Relaxed structures from a DFT study of SiH2Cl2 adsorbed on Si-terminated NbSi2(10-12) precovered with 6.5 Br per nm²

They can include metastable forms and reference structures, such as a clean host or a free molecule. Learned potentials proposed many of the starting structures, and made any amorphous part.

A slab (Br10Cl2H2Nb27Si61), relaxed in rev-vdW-DF2 with the first 45 atoms held:
102
Lattice="14.3393 0 0 -4.658 10.7008 0 0 0 25" pbc="T T F"
Si 10.837 1.617 6
Si 6.56 2.243 6.037
Si -0.275 5.184 6
Si 9.787 5.81 6.037
Si 2.952 8.751 6
Si -1.325 9.377 6.037
Si 13.782 0.504 6.487
Si 2.67 4.071 6.487
Si 5.897 7.638 6.487
Nb 8.364 0.541 6.881
Si 4.105 1.081 6.863
Nb 11.592 4.108 6.881
Si 7.332 4.648 6.863
Nb 0.479 7.674 6.881
Si 10.559 8.215 6.863
Nb 0.284 2.986 7.313
Nb 3.511 6.553 7.313
Nb 6.738 10.12 7.313
Nb 1.702 0.082 7.744
Nb 4.929 3.648 7.744
Nb 8.156 7.215 7.744
Si 9.119 3.031 7.763
Si -1.993 6.598 7.763
Si 1.234 10.165 7.763
Si 12.238 1.901 8.138
Si 1.126 5.468 8.138
Si 4.353 9.035 8.138
Si 6.803 2.023 8.588
Si 2.526 2.649 8.626
Si 10.03 5.59 8.588
Si 5.753 6.216 8.626
Si -1.082 9.157 8.588
Si 8.981 9.783 8.626
Si 9.748 0.911 9.076
Si -1.364 4.478 9.076
Si 1.863 8.045 9.076
Nb 4.331 0.947 9.47
Si 0.071 1.487 9.451
Nb 7.558 4.514 9.47
Si 3.298 5.054 9.451
Nb 10.785 8.081 9.47
Si 6.525 8.621 9.451
Nb 10.589 3.393 9.901
Nb -0.523 6.96 9.901
Nb 2.704 10.526 9.901
Nb 12.008 0.492 10.273
Si 5.077 3.423 10.324
Nb 0.898 4.079 10.34
Si 8.323 7.003 10.322
Nb 4.13 7.63 10.29
Si -2.803 10.583 10.351
Si 8.208 2.3 10.705
Si 11.391 5.873 10.684
Si 0.336 9.412 10.721
Si 1.755 6.684 11.119
Si 4.958 10.202 11.138
Si 12.847 3.07 11.199
Si 5.959 5.986 11.203
Si 9.171 9.567 11.242
Si 2.671 2.419 11.268
Si 8.934 4.894 11.74
Si 5.74 1.315 11.752
Si -2.142 8.454 11.773
Nb 0.237 1.38 12.039
Nb 3.568 4.995 11.961
Si -0.82 5.41 12.013
Nb 6.737 8.523 11.986
Si 2.605 8.991 12.106
Si 10.427 1.833 12.158
Nb 3.391 0.185 12.443
Nb 6.572 3.787 12.42
Nb 9.804 7.356 12.431
Nb 8.007 0.787 12.844
Nb 11.162 4.384 12.822
Si 12.206 0.204 12.872
Si 4.446 7.519 12.882
Nb 0.169 7.862 12.871
Si 1.268 4.906 12.976
Si 4.236 2.776 13.09
Si 7.428 6.34 13.127
Si -3.64 9.911 13.148
Si 8.849 3.119 13.5
Si -2.224 6.657 13.511
Si 1.057 10.191 13.495
Si 12.482 2.382 13.824
Si 5.252 9.909 13.751
Si 2.409 6.819 13.949
Br 0.681 2.963 14.358
Br 6.404 5.146 14.9
Br 9.754 8.634 14.928
Br 3.609 1.468 14.961
Br 9.89 4.215 15.295
Br -1.005 7.457 15.344
Br 6.929 0.285 15.356
Br 5.603 9.22 15.914
Br 12.297 1.651 16.025
Br 2.74 6.313 16.14
H 0.945 0.515 16.277
Si 1.207 0.672 17.724
Cl 1.59 2.657 18.102
Cl -1.777 10.249 18.168
H 0.091 0.216 18.586

A slab (Br10Cl2H2Nb27Si61), relaxed in rev-vdW-DF2 with the first 45 atoms held:
102
Lattice="14.3393 0 0 -4.658 10.7008 0 0 0 25" pbc="T T F"
Si 10.837 1.617 6
Si 6.56 2.243 6.037
Si -0.275 5.184 6
Si 9.787 5.81 6.037
Si 2.952 8.751 6
Si -1.325 9.377 6.037
Si 13.782 0.504 6.487
Si 2.67 4.071 6.487
Si 5.897 7.638 6.487
Nb 8.364 0.541 6.881
Si 4.105 1.081 6.863
Nb 11.592 4.108 6.881
Si 7.332 4.648 6.863
Nb 0.479 7.674 6.881
Si 10.559 8.215 6.863
Nb 0.284 2.986 7.313
Nb 3.511 6.553 7.313
Nb 6.738 10.12 7.313
Nb 1.702 0.082 7.744
Nb 4.929 3.648 7.744
Nb 8.156 7.215 7.744
Si 9.119 3.031 7.763
Si -1.993 6.598 7.763
Si 1.234 10.165 7.763
Si 12.238 1.901 8.138
Si 1.126 5.468 8.138
Si 4.353 9.035 8.138
Si 6.803 2.023 8.588
Si 2.526 2.649 8.626
Si 10.03 5.59 8.588
Si 5.753 6.216 8.626
Si -1.082 9.157 8.588
Si 8.981 9.783 8.626
Si 9.748 0.911 9.076
Si -1.364 4.478 9.076
Si 1.863 8.045 9.076
Nb 4.331 0.947 9.47
Si 0.071 1.487 9.451
Nb 7.558 4.514 9.47
Si 3.298 5.054 9.451
Nb 10.785 8.081 9.47
Si 6.525 8.621 9.451
Nb 10.589 3.393 9.901
Nb -0.523 6.96 9.901
Nb 2.704 10.526 9.901
Nb 11.993 0.512 10.32
Si 5.086 3.412 10.32
Nb 0.889 4.061 10.345
Si 8.329 7.013 10.337
Nb 4.116 7.636 10.287
Si -2.793 10.565 10.34
Si 8.164 2.282 10.701
Si 11.405 5.85 10.721
Si 0.348 9.439 10.726
Si 1.749 6.66 11.137
Si 9.138 9.55 11.138
Si 2.647 2.372 11.193
Si 12.849 3.101 11.234
Si 5.926 5.975 11.156
Si 4.992 10.225 11.168
Si 8.951 4.898 11.636
Si -2.118 8.447 11.705
Si 5.733 1.288 11.774
Nb 3.568 4.966 11.94
Nb 0.257 1.323 12.038
Nb 6.755 8.529 12.027
Si 10.291 1.859 12.067
Si -0.776 5.395 12.071
Si 2.589 9.011 12.221
Nb 6.561 3.78 12.429
Nb 3.37 0.155 12.461
Nb 9.805 7.368 12.533
Nb 0.167 7.897 12.824
Nb 7.995 0.827 12.851
Si 4.439 7.355 12.871
Nb 11.106 4.425 12.96
Si 1.288 4.569 12.972
Si 4.188 2.69 13.114
Si 7.365 6.289 13.14
Si -3.682 9.824 13.137
Si 12.299 1.871 13.241
Si 8.819 3.168 13.534
Si -2.177 6.716 13.52
Si 8.041 10.263 13.59
Si 4.952 9.639 13.714
Si 1.031 10.253 13.696
Si 2.313 6.639 13.838
H 9.592 8.016 14.289
Br 0.983 2.674 14.369
H 9.821 4.652 14.506
Si 9.665 6.296 14.786
Br 5.487 3.381 14.994
Br -2.313 10.34 15.016
Br 12.108 3.293 15.218
Br -0.803 7.289 15.31
Br 8.654 1.851 15.48
Cl 7.606 6.096 15.598
Br 4.991 9.088 15.93
Br 8.424 10.193 15.87
Br 2.632 6.098 16.032
Br 1.14 10.37 15.982
Cl 10.547 6.5 16.644

A slab (Br10Cl2H2Nb27Si61), relaxed in rev-vdW-DF2 with the first 45 atoms held:
102
Lattice="14.3393 0 0 -4.658 10.7008 0 0 0 25" pbc="T T F"
Si 10.837 1.617 6
Si 6.56 2.243 6.037
Si -0.275 5.184 6
Si 9.787 5.81 6.037
Si 2.952 8.751 6
Si -1.325 9.377 6.037
Si 13.782 0.504 6.487
Si 2.67 4.071 6.487
Si 5.897 7.638 6.487
Nb 8.364 0.541 6.881
Si 4.105 1.081 6.863
Nb 11.592 4.108 6.881
Si 7.332 4.648 6.863
Nb 0.479 7.674 6.881
Si 10.559 8.215 6.863
Nb 0.284 2.986 7.313
Nb 3.511 6.553 7.313
Nb 6.738 10.12 7.313
Nb 1.702 0.082 7.744
Nb 4.929 3.648 7.744
Nb 8.156 7.215 7.744
Si 9.119 3.031 7.763
Si -1.993 6.598 7.763
Si 1.234 10.165 7.763
Si 12.238 1.901 8.138
Si 1.126 5.468 8.138
Si 4.353 9.035 8.138
Si 6.803 2.023 8.588
Si 2.526 2.649 8.626
Si 10.03 5.59 8.588
Si 5.753 6.216 8.626
Si -1.082 9.157 8.588
Si 8.981 9.783 8.626
Si 9.748 0.911 9.076
Si -1.364 4.478 9.076
Si 1.863 8.045 9.076
Nb 4.331 0.947 9.47
Si 0.071 1.487 9.451
Nb 7.558 4.514 9.47
Si 3.298 5.054 9.451
Nb 10.785 8.081 9.47
Si 6.525 8.621 9.451
Nb 10.589 3.393 9.901
Nb -0.523 6.96 9.901
Nb 2.704 10.526 9.901
Nb 12.007 0.496 10.281
Si 5.06 3.434 10.309
Nb 0.903 4.069 10.346
Si 8.337 7.023 10.325
Nb 4.117 7.625 10.288
Si -2.804 10.572 10.344
Si 8.214 2.297 10.669
Si 11.431 5.865 10.696
Si 0.334 9.417 10.7
Si 4.971 10.169 11.121
Si 12.848 3.081 11.202
Si 5.903 5.962 11.163
Si 1.739 6.663 11.162
Si 9.17 9.555 11.171
Si 2.666 2.419 11.308
Si 5.732 1.346 11.7
Si 8.977 4.85 11.693
Si -2.171 8.416 11.681
Nb 3.554 4.977 11.969
Nb 0.229 1.351 12.053
Si 10.416 1.87 12.138
Nb 6.761 8.518 12.103
Si 2.608 8.997 12.119
Si -0.807 5.466 12.177
Nb 3.395 0.158 12.434
Nb 6.554 3.765 12.37
Nb 9.794 7.344 12.438
Nb 8.006 0.827 12.783
Nb 11.168 4.405 12.819
Si 12.152 0.298 12.865
Si 4.385 7.527 12.901
Nb 0.073 8.023 12.887
Si 1.266 4.561 12.966
Si 7.415 6.19 12.994
Si -3.651 9.842 13.117
Si 4.215 2.738 13.228
Si 1.101 10.312 13.437
Si 8.838 3.134 13.482
Si -2.178 6.696 13.777
Si 5.227 10.029 13.753
Si 12.471 2.418 13.883
Si 2.262 6.661 13.855
H 3.32 0.272 14.354
Br 0.781 2.722 14.418
H 1 7.615 14.467
Br 8.284 8.347 14.472
Si -1.147 9.385 14.743
Br 6.397 5.155 14.839
Br 6.883 0.52 15.257
Br 9.835 4.202 15.278
Br 4.018 2.738 15.526
Cl -3.275 9.472 15.479
Br -1.737 6.184 16.005
Br 2.696 6.242 16.049
Br 5.347 9.438 15.966
Br 12.333 1.693 16.071
Cl -0.363 9.614 16.653

A slab (Br10Cl2H2Nb27Si61), relaxed in rev-vdW-DF2 with the first 45 atoms held:
102
Lattice="14.3393 0 0 -4.658 10.7008 0 0 0 25" pbc="T T F"
Si 10.837 1.617 6
Si 6.56 2.243 6.037
Si -0.275 5.184 6
Si 9.787 5.81 6.037
Si 2.952 8.751 6
Si -1.325 9.377 6.037
Si 13.782 0.504 6.487
Si 2.67 4.071 6.487
Si 5.897 7.638 6.487
Nb 8.364 0.541 6.881
Si 4.105 1.081 6.863
Nb 11.592 4.108 6.881
Si 7.332 4.648 6.863
Nb 0.479 7.674 6.881
Si 10.559 8.215 6.863
Nb 0.284 2.986 7.313
Nb 3.511 6.553 7.313
Nb 6.738 10.12 7.313
Nb 1.702 0.082 7.744
Nb 4.929 3.648 7.744
Nb 8.156 7.215 7.744
Si 9.119 3.031 7.763
Si -1.993 6.598 7.763
Si 1.234 10.165 7.763
Si 12.238 1.901 8.138
Si 1.126 5.468 8.138
Si 4.353 9.035 8.138
Si 6.803 2.023 8.588
Si 2.526 2.649 8.626
Si 10.03 5.59 8.588
Si 5.753 6.216 8.626
Si -1.082 9.157 8.588
Si 8.981 9.783 8.626
Si 9.748 0.911 9.076
Si -1.364 4.478 9.076
Si 1.863 8.045 9.076
Nb 4.331 0.947 9.47
Si 0.071 1.487 9.451
Nb 7.558 4.514 9.47
Si 3.298 5.054 9.451
Nb 10.785 8.081 9.47
Si 6.525 8.621 9.451
Nb 10.589 3.393 9.901
Nb -0.523 6.96 9.901
Nb 2.704 10.526 9.901
Nb 12.015 0.494 10.29
Si 5.082 3.449 10.349
Nb 0.895 4.058 10.269
Si 8.304 6.99 10.326
Nb 4.125 7.646 10.34
Si -2.789 10.569 10.324
Si 8.222 2.279 10.718
Si 11.435 5.867 10.706
Si 0.277 9.44 10.688
Si 12.843 3.068 11.136
Si 4.983 10.249 11.118
Si 2.715 2.432 11.239
Si 1.734 6.639 11.199
Si 9.187 9.551 11.206
Si 5.899 5.987 11.269
Si -2.177 8.461 11.745
Si 5.741 1.32 11.77
Si 8.966 4.884 11.753
Nb 0.28 1.387 11.986
Nb 3.462 4.946 12.033
Nb 6.795 8.56 11.964
Si 2.407 8.979 12.017
Si 10.491 1.855 12.106
Si -0.683 5.399 12.157
Nb 3.348 0.226 12.437
Nb 6.617 3.752 12.44
Nb 9.799 7.352 12.425
Nb 11.234 4.354 12.841
Nb 0.053 7.95 12.831
Si 12.33 0.378 12.881
Nb 8.053 0.735 12.864
Si 1.094 3.764 12.865
Si 4.494 8.468 12.977
Si 4.243 2.779 13.143
Si 7.459 6.336 13.101
Si -3.681 9.908 13.13
Si 8.941 3.061 13.489
Si -2.259 6.682 13.501
Si 1.001 10.231 13.514
Si 13.127 2.767 13.749
Si 1.379 5.942 13.815
Si 5.63 10.388 13.948
Br 3.912 6.506 14.343
Br 3.309 1.538 14.936
Br 9.64 8.712 14.905
Br 6.799 5.013 14.969
Br 6.877 0.375 15.333
Br -1.207 7.756 15.31
Br 10.149 3.861 15.351
Br -0.876 2.071 15.911
Br 1.226 5.13 15.994
Br 5.947 9.89 16.141
H 2.262 8.173 16.525
Si 2.555 7.898 17.951
Cl 4.27 6.764 18.076
H 1.465 7.197 18.665
Cl 2.866 9.71 18.885
